Calculated properties

| crystal | symmetry | method | result |
|---|---|---|---|
| Ti2AlSn | #119 | DFT (r2SCAN) | states at Fermi level with spin-orbit coupling 0.61 per eV per atom |
| Sc6Rh2Zn | #71 | DFT (r2SCAN) | nearest neighbours (Sc–Rh) 2.54 Å; nearest neighbours (Sc–Zn) 2.88 Å |